Computed values

- MgO in Fm-3m, substitutional N impurity at the O site, charge +1, 2 unpaired electrons, no free-carrier scattering, 1e20 defects/cm³: PBEsol (partly with r2SCAN force constants) + T-matrix and Boltzmann transport (remark: the same calculation in r2SCAN missed its lab check on dopants that give free carriers; the defect's scattering is probably a little low; leaves out scattering by the defect's spin or reorientation; sensitive to a small gap between the defect's levels) κL at 200 K 48.2 W/m·K, κL at 400 K 28.7 W/m·K, κL at 600 K 19.5 W/m·K